Crystal  Symmetry  Case  Functional  Remark  Electronic DOS in a window of about ±0.4 eV centered on the Fermi energy [states/eV per atom]
Ta2Mo3  I4/mmm  Re substituting for Mo (14-fold site), 1 in 15  TASK  -  0.461
YbGa2Al2  I4/mmm  neutral Al-on-Yb antisite, calculated in a cell of 25 atoms  SOGGA  -  0.321
V2CS2  P-3m1  -  TM  -  0.355
Pd5AgSe  P4/mmm  Pt-for-Pd substitution (12-fold site), 1 out of 20  LDA  -  0.606
Zr3TaS8  R-3m  Bi-for-Ta substitution, 1 out of 4  r²SCAN+D3(BJ)  -  0.253
TaW3S3Se5  P3m1  neutral W vacancy (next to 3 S and 3 Se), 36-atom cell  HSE06+D3(BJ)  -  0.260
TaMoSe3Te  Pmm2  neutral missing Mo atom (next to 4 Se and 2 Te), calculated in a cell of 24 atoms  HSE  doubtful: the cells may differ in a second way, such as a distortion that only some of them made, so their differences needn't come from the stated change  0.302
Rh7Ga  Fm-3m  In-for-Ga substitution, 1 out of 4  r²SCAN  -  0.994